Q: What does r²SCAN give for ScMgPtZn in F-43m?
A: The volume-normalised absorption cross-section of a small spherical particle in water over 400–700 nm is 27 μm²/μm³ and the volume-normalised absorption cross-section of a small spherical particle in water over 700–1350 nm is 4.0 μm²/μm³.

Task: estimate the r²SCAN+rVV10 shifted to the HSE06 gap result for UI3Br in Cmcm.
Answer: static index of refraction (electronic only) 2.03, high-frequency relative permittivity 4.14, index of refraction at 589 nm 2.13, birefringence Δn at long wavelengths 0.150, birefringence value (Δn) at λ = 589 nm 0.187 and direct optical absorption onset E_onset at 1 μm⁻¹ 2.92 eV

Q: What does r²SCAN give for AgBiSn2S4 in P2/m?
A: The shortest Ag–S distance is 2.76 angstrom, the shortest Bi–S distance is 2.82 angstrom and the shortest Sn–S distance is 2.84 angstrom.

Task: estimate the r²SCAN result for Ag2TeSe3 in Immm, orthorhombic.
Answer: plasma frequency 3.22 eV, rms band velocity at the Fermi level 6.10 ×10⁵ m/s, electrical resistivity times electron MFP 31.2 ×10⁻¹⁶ Ω m², minimum unscreened plasma frequency 2.70 eV, maximum plasma frequency 3.93 eV and product of resistivity and electron mean free path along the most favourable axis 24.4 ×10⁻¹⁶ Ω m²